DFT results

compound, symmetry, system, method, result
Ni2GaSb(100) surface, "Pmn21, #31", 7.3 Å thick film, GGA-PBEsol, average nearest-neighbor distance ⟨d_NN⟩ 2.404 Å; slab thickness between the outermost nuclei 6.526 Å; minimum nearest-neighbour distance 2.364 Å
LiBO2, P21/c, "(010) surface, 4.4 Å film", r²SCAN, average nearest-neighbor distance ⟨d_NN⟩ 1.399 Å; slab thickness between the outermost nuclei 3.060 Å; minimum nearest-neighbour distance 1.242 Å
Au2InSn, Pmn21, "(100) surface, 8.1 Å film", GGA-PBEsol, average nearest-neighbor distance ⟨d_NN⟩ 2.788 Å; slab thickness between the outermost nuclei 6.138 Å; minimum nearest-neighbour distance 2.780 Å
In2TeSe, Pmn21, "sheet, 1 layer", r2SCAN+D3(BJ), average nearest-neighbor distance ⟨d_NN⟩ 2.700 Å; vertical height h between the lowest and highest atoms 5.715 Å; length of lattice vector a 4.171 Å; lattice parameter b 7.189 Å